Formula	Symmetry	Case	Theory	Remark	Result
Ba4PBiO	I4mm	neutral Bi-on-P antisite, 35-atom cell, from the pure elements	r²SCAN+rVV10	-	defect formation energy 0.03 eV
Ir3RhCo4	R3m	(11-20) surface, 5.3 Å film	DFT (PBEsol)	-	electron work function 4.86 eV
(101)-oriented MgGa2Te4 surface	I-42m	21.4 Å thick	optB86b-vdW	-	ionisation energy 5.47 eV
ZrSnS4	C2/c	sheet, 1 layer	r²SCAN+D3(BJ)	-	harmonic mean of the directional hole effective masses 0.497 m₀
(110)-oriented NbRhSb surface	F-43m	4.3 Å thick	DFT (PBEsol)	-	magnetic moment per atom 0.27 μB per atom
MgRh2Zn3	P21/m	(010) surface, 6.0 Å film	r2SCAN meta-GGA	-	density of states within about 0.2 eV of the Fermi energy 0.389 states/eV per atom
(010)-oriented AgSnMnTe3 surface	P21/m	8.1 Å thick	HISS	-	magnetic moment per atom 0.67 μB per atom
Cu2O3	Cmmm	-	r2SCAN meta-GGA	-	a-axis length 7.306 Å; cell parameter along the b axis 9.436 Å; lattice constant c 2.866 Å
La3YLu4O12	Pm	-	r2SCAN meta-GGA	doubtful	electron effective mass m* 2.56 m₀
Sn2TiO4	P42/mbc	Si(Sn), 1 out of 8	DFT (PBEsol)	-	calculated energy gap between occupied and unoccupied states 0.161 eV
(10-10)-oriented La3IrPd2Sn3 surface	P-62m	13.1 Å thick	BEEF-vdW	-	density of states within about 0.2 eV of the Fermi energy 0.522 states/eV per atom
(100)-oriented Pd5Ni2 surface	I4/mmm	4.0 Å thick	DFT (PBEsol)	-	electron work function 4.75 eV